According to rev-vdW-DF2, a sheet of InSnCrF6 (P3) (1 layer) (remark: doubtful) has an ionization energy of 7.41 eV.

According to GGA-PBEsol, Co1 Cs3 H6(110) (#225) (6.2 Å slab) has an ionization energy of 1.97 eV.

At the r2SCAN meta-GGA level, the (100) surface of SrAu2SnS4 (I222) (16.2 Å film) shows an ionization energy of 5.82 eV.

According to GGA-PBEsol, a 2D sheet of Bi2 Ga1 Sb1 Te6 (#6) (1-layer) has an ionization energy of 5.06 eV.

According to GGA-PBEsol, the (100) surface of In2GeTe6 (C2/c) (12.4 Å film) has an ionization energy of 4.79 eV.

According to DFT-LDA, the (100) surface of BaSbO2Cl (Cmcm) (11.6 Å film) has an ionization energy of 5.29 eV.

According to r2SCAN+SOC, La1 P5 Y4(100) (#71) (8.0 Å slab) has an ionization energy of 3.77 eV.

According to HLE17, selenium-site tellurium (Te_Se) (site 1 of 2) in a sheet of Ge4 S1 Se3 (16.7% Te substitution) has an ionization energy of 5.56 eV.

According to HSE06 hybrid DFT, Ga1 O4 Ta1(010) (#30) (11.6 Å slab) has an ionization energy of 9.02 eV.

According to HSE06 hybrid DFT, stannite Cu₂HgSiTe₄(100) (6.1 Å slab) has an ionization energy of 5.39 eV.

At the r2SCAN+rVV10 level, O6 Pb1 Sn1 Sr2(010) (#14) (11.8 Å slab) shows an ionization energy of 6.32 eV.

According to r2SCAN meta-GGA, oxygen-site phosphorus (P_O) in a sheet of Cl4 Mo1 O1 Tl1 (1 in every 4 substituted) has an ionization energy of 6.62 eV.

At the r2SCAN meta-GGA level, Ba2 F1 O3 Y1(100) (#129) (10.8 Å slab) shows an ionization energy of 3.66 eV.

At the r2SCAN meta-GGA level, Mg1 N2 Zn2(112̄0) (#164) (6.6 Å slab) shows an ionization energy of 4.55 eV.

At the HSE06 hybrid DFT level, the (100) surface of Rb3Cd2Cl7 (I4/mmm) (7.8 Å film) shows an ionization energy of 6.85 eV.

According to r2SCAN meta-GGA, the (010) surface of Ga4AlAs5 (Cm) (6.0 Å film) has an ionization energy of 5.34 eV.